With LDA, we obtain for RuPd (P4/nmm) an atomic volume of 14 Å³ per atom. Calculations on BeZn3Te3S (Cm) with r2SCAN yield a Te–neighbour distance averaged over the 4 closest atoms of 2.593 Å and a S–neighbour distance averaged over the 4 closest atoms of 2.318 Å. Calculations on MgZn₂Se₃ (Imm2, #44) with r2SCAN+D3(BJ)-ATM yield a directionally averaged hole effective mass (harmonic mean) of 0.368 m₀. With r2SCAN, we obtain for Al₂NP (P3m1, #156) an atomic volume of 15 Å³ per atom. With PET-OMat-S (machine-learned potential), we obtain for TiZr₂MoN₄ (P3m1, #156) an atomic volume of 11 Å³ per atom. Calculations on NaScPb₂O₆ (R3, #146) ((101̄0) in-plane biaxial strain of +1%, no out-of-plane cell relaxation) with r2SCAN yield a min. optical phonon freq. at Γ (imag. as negative) of 121.1 cm^-1, a mean clamped-ion dielectric constant of 5.754 and a mean long-wavelength refractive index of 2.399. With HSE06, we obtain for Mg₂Cd₂HgTe₅ (R3m, #160) (external pressure of 3 GPa) a cell parameter a of 4.521 Å, a c of 55.02 Å, a volumetric mass density of 5.689 g/cm3, an average nearest-neighbour interatomic distance of 2.753 Å, a shortest Hg–X distance (X in the first shell) of 2.777 Å and a maximum distance from Hg to its first-shell neighbors of 2.779 Å. With HSE06, we obtain for NaIBr2 (P63/mmc) a theoretical band gap of 2.4 eV. Calculations on Cu₅Pb (R32, #155) with SevenNet-0 (machine-learned potential) yield an atomic volume of 15 Å³ per atom. With RPA@r2SCAN, we obtain for LiZrIrSi (F-43m) an E_form of -0.8 eV per atom. Calculations on TaNO (C2/m) with PBEsol yield a min. optical phonon freq. at Γ (imag. as negative) of 68.23 cm^-1. Calculations on Zr₆PdSb (Pm3̄, #200) (constrained to the Ti₆PdSb lattice) with HSE06 yield a theoretical band gap of 0.0 eV. With PBEsol, we obtain for Cs₂HgPo₂ (C2/m, #12) an atomic volume of 51 Å³ per atom. Calculations on YTi₂Al₆ (P6/mmm, #191) (constrained to the YSc₂Al₆ lattice) with PBEsol+DMFT yield a highest long-lived on-site d-electron moment in the paramagnetic (PM) phase of 0.272 Bohr magnetons, a max. d-shell μ_inst of 1.704 Bohr magnetons and a m*/m_band of 1.221. With PBEsol, we obtain for ScZnAu₄ (Cmmm, #65) a min. optical phonon freq. at Γ (imag. as negative) of 11.22 cm^-1. Calculations on Si₂Sn (P4/nmm, #129) with HSE06 (remark: doubtful: it includes the strain energy of another functional's geometry) yield an E_form of 0.4 eV per atom. With WC, we obtain for AlPt2Ga (I4/mmm) a density of states within about 0.2 eV of the Fermi energy of 0.382 states/eV per atom, an average vF of 8.799 10⁵ m/s, a directionally averaged bare plasma frequency of 7.640 eV, a bare in-plane plasma frequency ωp,ab of 7.618 eV, a bare c-axis plasma frequency ωp,c of 7.684 eV and a product of resistivity and electron mean free path, averaged over directions of 8.022 10⁻¹⁶ Ω m². Calculations on tetragonal Heusler FeRh₂Sn with GAM yield a density of states within about 0.4 eV of the Fermi energy of 0.799 states/eV per atom, a spin polarization ratio near the Fermi energy of -63.25 % and a maximum local spin moment of 3.271 Bohr magnetons. With PBEsol, we obtain for Cu2NiAl3 (P4/mmm) a bulk modulus K of 145 GPa. With HISS, we obtain for C₂GeSi₇ (R3m, #160) a theoretical band gap of 0.0 eV. With LDA, we obtain for Al₃P₂As (I4̄m2, #119) a single-crystal elastic constant C13 of 62.34 GPa, a single-crystal elastic constant C33 of 125.6 GPa, a single-crystal elastic constant C44 of 60.70 GPa, a VRH Poisson's ratio of 0.263, a Vickers hardness predicted by an empirical model of 7.109 GPa and a vL (polycrystal) of 7.102 km/s. With HSE06+BSE, we obtain for ScLiO₂ (R3̄m, #166) a ground-state direct-exciton binding energy of 0.601 eV, a lowest bright exciton energy of 4.793 eV and a refractive index at λ = 589 nm from the Bethe–Salpeter equation of 1.965. With LDA, we obtain for L12 Ni₃Ge ((111) plane strained biaxially by -3%) an atomic volume of 10 Å³ per atom. Calculations on La₄AlGa₃ (Cm, #8) ((001) plane strained biaxially by -2%) with vdW-DF3-opt1 yield a density of states within about 0.2 eV of the Fermi energy of 0.989 states/eV per atom.